{"compound": "ordered SnS₀.₂Se₀.₈(110) surface", "space_group": "C2/m", "system": "7.9 Å film", "method": "LDA", "remark": "doubtful: it includes the strain energy of another functional's geometry", "surface energy [J/m²]": 0.57}
{"compound": "Ca4PdAg", "space_group": "P4/mmm", "system": "neutral Pd vacancy, 24-atom cell", "method": "r2SCAN", "average outward displacement of the defect's nearest neighbors [Å]": 0.083, "largest displacement magnitude among host-lattice atoms [Å]": 0.560}
{"compound": "Ge₃Si₄C₃", "space_group": "Cm", "method": "SOGGA", "density of states N(E) averaged over approximately EF ± 0.4 eV [states/eV per atom]": 0.150}
{"compound": "BaAlSnH", "space_group": "P3m1", "system": "(11-20) surface, 9.1 Å film", "method": "PBEsol", "VBM depth below vacuum [eV]": 3.88}
{"compound": "Si₃GeSn₂", "space_group": "P3m1", "system": "Vac_Si (q = 0) defect (site 6 of 6), 36-atom cell, from the pure elements", "method": "HSE06", "remark": "doubtful: it includes the strain energy of another functional's geometry", "formation energy [eV]": 1.76}
{"compound": "Sn₄In₂PdSr₂", "space_group": "I4/mmm", "system": "In_Sn (q = 0) defect, 36-atom cell, from the pure elements", "method": "LDA", "remark": "doubtful: it includes the strain energy of another functional's geometry", "formation energy [eV]": -0.01}
{"compound": "NbSi", "space_group": "P213", "system": "(001) surface, 7.5 Å film", "method": "HSE06", "density of states N(E) averaged over approximately EF ± 0.2 eV [states/eV per atom]": 0.428}
{"compound": "Mg2SeTe", "space_group": "R-3m", "system": "(11-20) surface, 8.0 Å film", "method": "PBEsol", "VBM depth below vacuum [eV]": 4.96}
{"compound": "K2MgSnTe4", "space_group": "I-42m", "system": "(100) surface, 4.3 Å film", "method": "HSE06", "average distance from each atom to its closest neighbor [Å]": 2.987, "separation of the film's two opposite outermost atomic planes [Å]": 2.809, "separation of the closest pair of atoms [Å]": 2.766}
{"compound": "Ta8Nb3", "space_group": "C2/m", "system": "(110) surface, 13.3 Å film", "method": "r2SCAN", "density of states N(E) averaged over approximately EF ± 0.2 eV [states/eV per atom]": 1.205}
{"compound": "Ag₃Y₃Si₂Ge", "space_group": "P31m", "system": "Sb_Si defect, 1 in 6", "method": "r2SCAN", "unit-cell edge length a [Å]": 7.101, "lattice parameter c [Å]": 4.253, "mean dopant–neighbour distance over the 9 closest atoms [Å]": 3.007, "volume change per atom [%]": 1.870}
{"compound": "GaPd₂CaGe(100) surface", "space_group": "P4/nmm", "system": "4.2 Å film", "method": "HSE06", "work function [eV]": 3.68}